With DFT (LDA), we obtain for BFN (Ba₂FeNbO₆) (Fm-3m) a magnetic moment of 0.5 Bohr magnetons per atom.
With DFT-PBEsol, we obtain for Zn2GaIn (Pmma) (remark: without LO-TO splitting) a highest-frequency Γ mode without LO–TO splitting of 164 cm-1.
With DFT-PBEsol, we obtain for Re₂Ir₃Zn (P4/mmm) a density ρ of 19.95 g/cm³, an average distance from each atom to its closest neighbor of 2.665 Å, a cell parameter a of 2.741 Å, a c-axis length of 11.24 Å and a ⟨d⟩ from the Re site to its 12 NNs of 2.708 Å.
Calculations on C₂₂H₁₂S₂ (P2₁) (at a pressure of 4 GPa) with DFT (LDA) yield a calculated smallest direct gap of 1.193 eV.